DFT results

| Formula | Symmetry | System | Theory | Remark | Result |
|---|---|---|---|---|---|
| GeH2(OH)-SiH3 + NH4⁺/F⁻ (aqueous Ge–Si cleavage, SiGe cluster model) | - | associative reaction path, 1 M etchant as a preformed complex, 3 added explicit waters | PBE0-D3(BJ)/SMD//B3LYP-D4 | this method missed its lab check; no saddle was found, so a constrained structure stands in for it | first transition-state free energy referenced to the reactants at infinite separation (germanium–fluorine bond formation, 25 °C) 43.7 kJ mol⁻¹; G(TS2) − G(separated reactants) for the Ge–Si bond-breaking step at 25 °C 135.0 kJ mol⁻¹ |
| hafnium zirconate | Pc | Sr incorporated on the Hf sublattice adjacent to Ti incorporated on the Hf sublattice (SrHf–TiHf), polar orthorhombic phase, Hf and Zr in alternate (001) planes, charge -1, spin 1/2, about C1 symmetry, nucleus: Hf with 7 O at 2.04 to 2.27 Å, 3.14 Å from the atom with the most spin | r2SCAN on HSE06 geometries | this charge is never the stable one | spin density integrated over the atom's Voronoi cell -0.004 electrons |
| InGaZnO4 (amorphous, OH coverage 6.9 nm⁻²) | - | reaction OH* + aniline → NHPh* + H2O (surface group's replacement), lateral cell size 1.16 nm² | r2SCAN+rVV10 | not checked against measurements; one patch of a glass that a learned potential made | energy of adsorption of the unreacted species (exothermic taken as negative) -1.32 eV; reaction energy from separated reactants to separated products at the most favorable site found -0.33 eV; reaction energy from isolated reactants to adsorbed products (before desorption) -0.90 eV |
| OH-terminated α-cristobalite SiO2(101) bearing 4.9 single Si–OH groups per square nanometer | - | C atom (in C12H14Y; bonded to H, 2 C and Y; one of 8 alike) of the adsorbed product of the step O-H* + Y(MeCp)3 → O-Y(MeCp)2* + MeCpH, at a coverage of 0.61/nm² | r2SCAN on r2SCAN+rVV10 geometries | the product may have lower forms | Q_Bader of C (ground state) -0.20 e; Bader charge on C in the core-hole state, including the charge of the hole -1.30 e; adsorbate's uptake of Bader electrons in response to core ionisation (overstates the charge transfer) 0.08; initial-state C 1s CLS range over like atoms (max − min) 0.16 eV |
| (0001) face of beta-Si3N4 carrying 6.0 NH2 and 6.0 NH groups per square nanometer | - | etch step (*N)2(*NH)SiBr + H2O(g) → (*N)2(*NH)Si(OH) + HBr(g) (H2O replacing Br), 1.50 nm² slab model | RPBE//r2SCAN+rVV10 | not checked against measurements; a better way to the gas may need less | E_des of the gaseous product 0.09 eV |
| (100) surface of Si0.5Ge0.5 with each dimer capped by OH at silicon and H at germanium, the groups alternating sides along the row | - | C atom (in C5H2F6O2; bonded to 3 F and C; one of 2 alike) of reacted hexafluoroacetylacetone (enol) (inserted into a surface Ge-Si bond), at a coverage of 0.82/nm² | HSE06 ΔSCF on r2SCAN+rVV10 geometries | its lab check passed, but had no case like this; one random arrangement of the alloy; other products may be lower; less sure, as electrons probably drifted into a level that the hole pulls down | C 1s BE (vs. E_vac of the adsorbate-free surface, one-point calibration to experiment) 296.89 eV |
| polar orthorhombic (Pca21) Hf0.5Zr0.5O2 with Ca on 3.12% of the cation sites, compensating vacancies on 1.56% of the O sites and uncompensated vacancies on 1.56% of the O sites | - | stress-free, one quasi-random Zr16Hf15CaO62 cell, single domain, axis 1 the long one and 3 along the polarization as counted from fluorite | LDA | not checked against measurements | e33 -1.26 C/m2; e31 -0.70 C/m2; e32 -1.20 C/m2; e15 0.03 C/m2; e24 0.83 C/m2 |
| Ga vacancy with added 2 H near the interface of Al2O3 on As-terminated In0.5Ga0.5As(001) | - | depth 5.4 Å in the In0.5Ga0.5As, upper As-terminated (001) face against Al2O3, interface 1 | HISS | one site in one model; not checked against measurements | passivation energy gain relative to 2 free H atoms (positive = bound), for charge -1 both with and without the added atoms 6.04 eV; E_bind (positive = bound) referenced to 2 H atoms in vacuum, E_F = E_C of In0.5Ga0.5As 5.81 eV |
| the gas-phase oxidative addition Ru(CH3)Cp(CO) + CH3OH → RuH(CH3O)(CH3)Cp(CO) | - | - | r2SCAN-D4//ωB97X-D3(BJ) | the same calculation in ωB97M-V missed its lab check on activation energies | activation enthalpy ΔH‡ at 298 K for the singlet pathway from isolated reactants -0.8 kJ mol⁻¹ |
| SiO2/4H-SiC(1-100) | - | added C atom (bonded to 3 C at 1.41 to 1.55 Å; 0.9 Å into the 4H-SiC from the interface) at interstitial C (charge 0; 0.9 Å into the 4H-SiC from the interface) in a stack | HSE06 | one small model of the interface; includes a wider rearrangement of the stack; atoms move off their sites | IAO atomic charge of carbon in the electronic ground state 0.12 e |
| reaction Ru(Me-amd)2(CO)2* → Ru(Me-amd)(CO)2* + Me-amd* on Ru(0001) | - | Me-amd: N,N'-dimethylacetamidinate | r2SCAN+rVV10//rev-vdW-DF2 | this method puts whole depositions too far uphill; a ligand is bound by another atom than usual | reaction energy relative to isolated adsorbed species, without coadsorbate interactions -0.61 eV |
| polar o-ZrO2 with 3.12% of the cations replaced by Be and 1.56% of the O sites left vacant as compensation | - | +2% biaxial strain relative to the polar phase's (111) plane, lowest-energy orientation for this phase, one Zr31BeO63 SQS cell | r2SCAN | not checked against measurements | film energy relative to the polar orthorhombic phase (Pca2_1) film 0.0 meV per formula unit |
| amorphous In-Ga-Zn-O (In:Ga:Zn = 5:1:3) | - | O atom (neighbours Zn at 1.97 Å (which has 4 O), Zn at 2.10 Å (5 O), In at 2.10 Å (6 O), In at 2.15 Å (5 O)), no defects, quench #6, broadening = 1 eV, energy calibrated to expt. ZnO peak | LAK with a full core hole on r2SCAN geometries | not checked against measurements; a learned potential made the glass | X-ray absorption cross-section σ at O K-edge peak 1 of 3 0.98 Mb; O K-edge absorption cross section at the 2nd of 3 peaks 0.66 Mb; O K-edge XANES peak cross-section (peak 3 of 3) 0.75 Mb |
| GaSe-type In2SeTe bilayer in AbbA CbbC stacking with the layers facing each other through their Te planes, each layer Te-In-In-Se from the interface outward | - | anion positions in capital letters, lowest atomic plane first | rev-vdW-DF2 with spin-orbit coupling | not checked against measurements | zone-center VBM energy with the top-side vacuum level set to zero -5.477 eV; VBM weight on layer 1 from the bottom 50 %; VBM weight on layer 2 from the bottom 50 %; vacuum-aligned CBM at the Gamma point (top-side vacuum reference) -4.918 eV; share of the CBM partial charge density in layer 1 from the bottom 50 %; share of the CBM partial charge density in layer 2 from the bottom 50 % |
| carbon | Fd-3m | substitutional Mg atom adjacent to a substitutional N atom (MgC–NC), global-minimum configuration found for each charge state | r2SCAN | - | algebraically smallest eigenvalue of P_ij, the elastic dipole tensor, in the +1 charge state with E_F at the valence-band edge (positive if the crystal expands) 25.7 eV; middle eigenvalue of the elastic dipole tensor, charge state +1, E_F at the valence band maximum (positive for lattice expansion) 25.7 eV; P_1 in the +1 charge state for E_F = E_v (elastic dipole principal values ordered P_1 ≥ P_2 ≥ P_3, positive for dilatation of the crystal) 33.8 eV |
| Co impurity at the fcc Rh Σ9 (114)[1-10] symmetric tilt GB | - | 0.82 solute atoms/nm² | RPBE | the same calculation in r2SCAN missed its lab check | min. E_seg, E(most stable segregation site) − E(most stable site in bulk Rh) -0.15 eV |